Simulation summary

compound  space group  functional  result
Nb3V3Pt2 intermetallic  R32  r2SCAN  magnetisation 0.071 T; spin polarisation at Fermi level 28 %
LaFeGa intermetallic  C2/m  r2SCAN  magnetisation 0.31 T; spin polarisation at Fermi level -25 %
Sc2Fe2GeSiB  Cm  r2SCAN  magnetisation 0.012 T; spin polarisation at Fermi level 13 %
rubidium cerium uranium telluride Rb4CeU3Te8  R-3m  r2SCAN+rVV10  magnetisation 0.19 T
manganese titanium sulfide Mn3Ti3S8  R-3m  r2SCAN  magnetisation 0.13 T; spin polarisation at Fermi level -99 %
La4AgGa2 intermetallic  R-3m  r2SCAN  magnetisation 0.053 T; spin polarisation at Fermi level 15 %
MnPt6In intermetallic  P4/mmm  r2SCAN  magnetisation 0.44 T; spin polarisation at Fermi level 16 %
magnesium technetium nitride Mg3TcN4  Pmn21  r2SCAN  magnetisation 0.11 T; spin polarisation at Fermi level 100 %